First-principles data

Formula  Symmetry  System  Theory  Remark  Result
Ta2RuN3  P-6  -  DFT-PBEsol  -  E_form -0.55 eV per atom
Pt5PdGe2Si  Amm2  -  LAK  -  electronic density of states near the Fermi level (within about 0.2 eV) 0.205 states/eV per atom
CdMg2ZnO4  Amm2  biaxially strained by +2.4% in the (001) plane, cell otherwise fixed  DFT-PBEsol  -  E(ε) − E(0) 11.40 meV atom⁻¹; mean in-plane normal stress in the tension-positive convention 5.631 GPa
MoCrNi2  P4/mmm  biaxially strained by +2.4% in the (001) plane, cell otherwise fixed  DFT-PBE  doubtful  average nearest-neighbor distance 2.557 Å; shortest Mo–X distance (X in the first shell) 2.612 Å; d_max from Mo to its first coordination shell 2.731 Å
BiSc2AlO6  R3  at the lattice parameters of BiFe2AlO6  DFT-r2SCAN  -  CBM effective mass 0.87 m₀
NaLaHf2O6  Amm2  at 2 GPa  DFT-PBE  doubtful  CBM effective mass 0.92 m₀
In4Se  P-421c  on the lattice of In4S  DFT-PBEsol  -  electronic density of states near the Fermi level (within about 0.2 eV) 0.458 states/eV per atom
cubic Laves phase SrPd2  Fd-3m  -  DFT-PBEsol  -  electronic density of states near the Fermi level (within about 0.2 eV) 0.482 states/eV per atom
Hf2ZrS6  C2/m  -  PBE+D3(BJ)  -  lattice parameter a 18.75 Å; unit-cell edge length b 3.612 Å; lattice parameter c 5.742 Å; density ρ 5.470 g cm⁻³; average nearest-neighbor distance 2.537 Å; lattice angle β of the conventional cell 90.02 degrees
Y2Sc3Al2InN8  Pmm2  -  DFT-PBE  -  hole effective mass m_h* harmonically averaged over directions 0.436 m₀
TiMo3  Cmmm  -  DFT-PBEsol  -  minimum optical phonon frequency ω_min at the Γ point (imaginary modes negative) 110.9 1/cm
Mg2Zn2Si4P3N5  P1  under uniaxial strain of +2% in the [100] direction, other dimensions fixed  PET-OMat-S (machine-learned potential)  -  E(ε) − E(0) 4.712 meV atom⁻¹; σ (uniaxial, tension positive) 5.427 GPa